TMS-functionalized α-cristobalite SiO₂(101) with 2.4 O-TMS and 2.4 OH per nm², C atom (in a molecule with no bond to the surface; bonded to 2 H, C and Si) of intact adsorbed (3-aminopropyl)triethoxysilane, coverage 0.61 per nm² by HSE06 ΔSCF on r2SCAN+rVV10 geometries (remark: not checked against measurements; one of several forms of this termination) → core-level C 1s binding-energy shift (relative to C bonded to 2 H, C and Si in gaseous APTES) -0.45 eV
bare (-111) surface of monoclinic HfO₂, C atom (in C3H5O2; bonded to 3 H and C) of reacted EtCOOH (split into C3H5O2 (on Hf) and H (on O)), coverage 0.76 per nm² by r2SCAN ΔSCF on r2SCAN+rVV10 geometries (remark: not checked against measurements; other products may be lower) → C 1s binding energy shift referenced to gas-phase C2H5COOH (C bonded to 3 H and C) -0.76 eV, initial-state part of the C 1s shift (relative to C bonded to 3 H and C in gaseous EtCOOH) 0.30 eV, final-state (screening) part of the C 1s shift (relative to C bonded to 3 H and C in gaseous EtCOOH) -1.06 eV